{"formula": "RuIrZnGa", "sg": "F-43m", "xc": "r2SCAN", "Ru 4d projected DOS at the Fermi level (states/eV per Ru atom)": 1.92, "Ir 5d projected DOS at the Fermi level (states/eV per Ir atom)": 1.19, "Zn 3d projected DOS at the Fermi level (states/eV per Zn atom)": 0.054, "Ga 4s projected DOS at the Fermi level (states/eV per Ga atom)": 0.031, "Ga 4p projected DOS at the Fermi level (states/eV per Ga atom)": 0.16}
{"formula": "Ba2Ir2Zn3Ga", "sg": "Cm", "xc": "r2SCAN", "Ba 5d projected DOS at the Fermi level (states/eV per Ba atom)": 0.63, "Ir 5d projected DOS at the Fermi level (states/eV per Ir atom)": 0.61, "Zn 3d projected DOS at the Fermi level (states/eV per Zn atom)": 0.016, "Ga 4s projected DOS at the Fermi level (states/eV per Ga atom)": 0.066, "Ga 4p projected DOS at the Fermi level (states/eV per Ga atom)": 0.64}